Computed values

1. methylated a-SiO$_{2}$ slab modeling SiOCH, bearing 2.8 Si-CH$_{3}$ groups and 1.4 OH groups per nm², reaction O-[C3H9Si]* + Ir(acac)3 → O-Ir(acac)2* + [C3H9Si]acac (Ir(acac)3 = tris(acetylacetonato)iridium) at a full inhibitor layer of (dimethylamino)trimethylsilane (bound by SiMe3(NMe2) + H* → SiC3H9* + C2H7N; 0.7 per nm²), 1.45 nm² cell, gas at 10 Pa: transition-state theory on ωB97M-V//r²SCAN+rVV10 (remark: not checked against measurements; crowded by its periodic images; from a constrained structure, not a true saddle; one patch of a glass that a learned potential made; the slab may have a lower form; with estimated vibrations) log10 of the first-order rate constant for reaction of the adsorbed species, in s⁻¹, at 250 °C -28.3
2. amorphous Al2O3 with 7.2 OH per nm², reaction O-H* + MoO2Br2 → O-MoO2Br* + HBr at a full inhibitor layer of aniline (bound by aniline + OH* → C6H6N* + H2O; 4.5 per nm²), less one molecule per cell,, 1.11 nm² cell, gas at 10 Pa: transition-state theory on optB88-vdW//r²SCAN+rVV10 (remark: not checked against measurements; from a constrained structure, not a true saddle; one patch of a glass that a learned potential made; the products lie above the transition state; the slab has a lower form; with estimated vibrations) log10 of the first-order rate constant for reaction of the adsorbed species, in s⁻¹, at 400 °C 4.5
3. amorphous HfO$_{2}$ surface with an OH density of 6.7 nm⁻², reaction [C2H2N3]* + Hf(NMe2)4 → NMe2* + [C2H2N3]Hf(NMe2)3* (Hf(NMe2)4 = tetrakis(dimethylamido)hafnium) at a full inhibitor layer of 1,2,4-triazole (bound by triazole + OH* → C2H2N3* + H2O; 4.2 per nm²), 1.19 nm² cell, gas at 10 Pa: transition-state theory on rev-vdW-DF2//r²SCAN+rVV10 (remark: not checked against measurements; an unconfirmed saddle; one patch of a glass that a learned potential made; with estimated vibrations) log10 of the first-order rate constant for reaction of the adsorbed species, in s⁻¹, at 250 °C 0.5
4. clean tungsten (110) surface, reaction MoCl5 → MoCl4* + Cl* at a full inhibitor layer of butylamine (bound by BuNH2 → C4H10N* + ½ H2; 6.1 per nm²), less one molecule per cell,, 1.48 nm² cell, gas at 10 Pa: transition-state theory on optB88-vdW//r²SCAN+rVV10 (remark: not checked against measurements; from a constrained structure, not a true saddle; other bonds change too; the adsorbed precursor is ionized, so this holds only at about one per cell; the inhibitors move aside, over an unknown barrier; the top may be a constrained point on the way into the layer; with estimated vibrations) log10 of the first-order rate constant for reaction of the adsorbed species, in s⁻¹, at 400 °C 3.5
5. amorphous Ta$_{2}$O$_{5}$ surface with an OH density of 4.7 nm⁻², reaction [C4H9S]* + HfCl4 → Cl* + [C4H9S]HfCl3 at a full inhibitor layer of butanethiol (bound by BuSH + OH* → C4H9S* + H2O; 3.1 per nm²), 1.27 nm² cell, gas at 10 Pa: transition-state theory on rev-vdW-DF2//r²SCAN+rVV10 (remark: not checked against measurements; a lower path may exist; from a constrained structure, not a true saddle; one patch of a glass that a learned potential made; the products lie above the transition state; the slab has a lower form; the top may be a constrained point on the way into the layer; with estimated vibrations) log10 of the first-order rate constant for reaction of the adsorbed species, in s⁻¹, at 250 °C 3.6
6. a-Si$_{3}$N$_{4}$ with an areal density of 4.3 per nm² for NH$_{2}$ and 4.3 per nm² for NH, reaction MoO2Br2 → MoO2Br2* (in which the surface's Si-N bond parts) at a full inhibitor layer of acetylacetone (enol) (bound by Hacac + NH2* → C5H7O2* + NH3; 3.4 per nm²), less one molecule per cell,, 1.16 nm² cell, gas at 10 Pa: transition-state theory on rev-vdW-DF2//r²SCAN+rVV10 (remark: not checked against measurements; an unconfirmed saddle; its edge-sharing tetrahedra may be unusually reactive; one patch of a glass that a learned potential made; the slab has a lower form; with estimated vibrations) log10 of the first-order rate constant for reaction of the adsorbed species, in s⁻¹, at 400 °C -1.7
7. clean ruthenium (0001) surface, reaction [C3H8N]* + HfCp(NMe2)3 → NMe2* + [C3H8N]Hf(C5H5)(NMe2)2* (HfCp(NMe2)3 = (cyclopentadienyl)tris(dimethylamido)hafnium) at a full inhibitor layer of trimethylamine (bound by NMe3 → C3H8N* + ½ H2; 3.2 per nm²), less one molecule per cell,, 1.57 nm² cell, gas at 10 Pa: transition-state theory on optB88-vdW//r²SCAN+rVV10 (remark: not checked against measurements; an unconfirmed saddle; with estimated vibrations) log10 of the first-order rate constant for reaction of the adsorbed species, in s⁻¹, at 250 °C -8.9
8. clean copper (111) surface, reaction Ru(tmm)(CO)3 → Ru(CO)3* + tmm* (Ru(tmm)(CO)3 = tricarbonyl(trimethylenemethane)ruthenium) at a full inhibitor layer of butanethiol (bound by BuSH → C4H9S* + ½ H2; 6.1 per nm²), 1.48 nm² cell, gas at 10 Pa: transition-state theory on optB88-vdW//r²SCAN+rVV10 (remark: not checked against measurements; a surface atom is drawn up, over an unknown barrier; from a constrained structure, not a true saddle; its electronic state is in doubt; with estimated vibrations) log10 of the first-order rate constant for reaction of the adsorbed species, in s⁻¹, at 250 °C -30.8
9. clean TiN(100), reaction [C5HF6O2]* + Ru(EtCp)2 → EtCp* + [C5HF6O2]Ru(EtCp)* (Ru(EtCp)2 = bis(ethylcyclopentadienyl)ruthenium) at a full inhibitor layer of hexafluoroacetylacetone (enol) (bound by Hhfac → C5HO2F6* + ½ H2; 2.8 per nm²), 1.78 nm² cell, gas at 10 Pa: transition-state theory on rev-vdW-DF2//r²SCAN+rVV10 (remark: not checked against measurements; from a constrained structure, not a true saddle; its electronic state is in doubt; with estimated vibrations) log10 of the first-order rate constant for reaction of the adsorbed species, in s⁻¹, at 250 °C -71.1